Calculated properties

r2SCAN+U predicts that Mg3VO4 (space group I4/mmm, no. 139) has a volume per atom of 9.5 Å³/atom.
DFT-r2SCAN predicts that alpha-Al2O3 has a D_calc of 3.99 g/cm³, an energy above the lowest-energy combination of other phases of -313 meV per atom and a cohesive energy (E_coh) of 6.45 eV atom⁻¹. Experimentally, it has a density of 4 g/cm³ (corundum, ruby) and a cohesive energy of 6.342 eV per atom (hexagonal, 0 K).
DFT-r2SCAN gives a Li5AgIn4Al2Te12(160) slab (space group C2, no. 5) a surface energy per unit area of 0.37 J/m^2.
DFT-r2SCAN predicts that a Fe2Pd6Cu(100) slab (space group Fmmm, no. 69) has a workfunction of 4.75 eV.
DFT-HSE06 gives SrIn2P2 (space group P6_3/mmc, no. 194) a calculated E_gap of 0.94 eV.
DFT-r2SCAN gives a Ba2CuNSe(201) slab (space group P4/mmm, no. 123) an ionization potential (IP) of 2.13 eV.
DFT-r2SCAN gives GdRuZnB6 (space group Pbam, no. 55) a formation energy of -0.39 eV atom⁻¹.
a learned potential, harmonic, on a structure that the potential relaxed and DFT didn't predicts that NaLi3Be2F8 (space group Ima2) (element: Li) has a wavenumber of the lowest-lying q = 0 optical phonon computed with an ML potential (negative for an unstable mode) of 50 cm^-1, an ω_max(Γ) (MLIP, no LO-TO splitting) of 947 cm^-1, a minimum phonon frequency over cell-doubling q-points with a machine-learned interatomic potential (negative values denote imaginary frequencies) of 40 cm^-1, a wavenumber of the largest imaginary mode from a machine-learned force field (written as negative, 0 if absent) of 0 cm^-1, a highest phonon frequency from a machine-learned interatomic potential of 985 cm^-1 and an average vibrational frequency calculated with a machine-learned force field of 362 cm^-1.
r2SCANh gives Li2TiMoO6 (space group R3, no. 146) a static dielectric constant κ of 21.9.
DFT-r2SCAN predicts that anatase (TiO2) has a D_calc of 3.88 g/cm³, an energy above the lowest-energy combination of other phases of -151 meV per atom and a cohesive energy (E_coh) of 6.78 eV atom⁻¹. Experiment gives it a density of 3830 kg/m³ (anatase) and a cohesive energy of 6.5625 eV per atom (anatase, 0 K).
r2SCAN with independent particles and HSE06's gap, at long wavelengths gives Rb3MgTiBr9 (space group P-31m, no. 162) an independent-particle birefringence Δn in the long-wavelength limit of 0.002 and a zero-frequency IPA refractive index n(0) of 1.90.
r2SCAN+rVV10 predicts that BeB2Se4 (space group I-4, no. 82) has a magnetic moment per atom of 0.00 μB per atom.
DFT-r2SCAN gives ScFe2Ga (space group I4/mmm) a shear modulus of elasticity of 47 GPa and an elastic modulus of 122 GPa.
DFT-r2SCAN predicts that Cd3BeTe4 (space group I-42m, no. 121) has a volume per atom of 31.7 Å³/atom.
DFT-r2SCAN predicts that a ScTi2Ru3(10-13) slab (space group P-3m1, no. 164) has a surface energy per unit area of 2.70 J/m^2.
G₀W₀@r2SCAN, before the exciton gives Rb4Au3Br (space group Im-3m) a calculated G₀W₀ quasiparticle gap (excitonic effects neglected) of 2.93 eV.